Simulation summary

GAM predicts that hexagonal RbSc2Se4Tl in P-6m2 (using the RbTlSc2S4 cell parameters) has an elastic constant C33 of 118.0 GPa, an elastic constant C44 of 36.56 GPa, a Poisson's ratio (Hill average) of 0.297, a longitudinal speed of sound in a polycrystal of 4.271 km/s, a transverse speed of sound in a polycrystal of 2.296 km/s and an elastic Debye temperature of 261.8 K.
r2SCAN meta-GGA predicts that tetragonal NiPtSi in P4/nmm has an elastic constant C33 of 404.2 GPa, an elastic constant C44 of 74.10 GPa, a Poisson's ratio (Hill average) of 0.349, a longitudinal speed of sound in a polycrystal of 5.206 km/s, a transverse speed of sound in a polycrystal of 2.505 km/s and an elastic Debye temperature of 359.9 K.
DFT-LDA gives rhombohedral S2Zr in R-3m an elastic constant C33 of 41.90 GPa, an elastic constant C44 of 3.46 GPa and a Poisson's ratio (Hill average) of 0.303.
GGA-PBEsol gives hexagonal Ga2InLa6 in P-62m an elastic constant C33 of 61.68 GPa, an elastic constant C44 of 22.80 GPa, a Poisson's ratio (Hill average) of 0.344, a longitudinal speed of sound in a polycrystal of 3.195 km/s, a transverse speed of sound in a polycrystal of 1.558 km/s and an elastic Debye temperature of 168.2 K.